Simulation summary

trigonal Ir₂Sc₃ (P3̄m1) was studied in r2SCAN, where its Ir d partial DOS at EF equals 0.1081 per eV per Ir atom.
Within r2SCAN, MnP-type IrSi is found to have an Ir d partial DOS at EF of 0.5017 per eV per Ir atom.